Calculated properties

## SnAs(10-10) slab [P63/mmc, no. 194], 13.7 Å film
HSE06 results
remark: doubtful: it includes the strain energy of another functional's geometry
surface formation energy: 0.50 J m-2

## WV2O6 [P42/mnm, no. 136], oxygen-site chlorine (Cl_O) (site 1 of 2), 1 in 24
PBEsol results
electronic DOS in a window of about ±0.4 eV centered on the Fermi energy: 0.503 states/eV per atom
degree of spin polarisation around E_F: 46.86 %
total spin magnetic moment of the cell: 10.38 μ_B
largest local spin magnetic moment μ_spin: 1.289 μ_B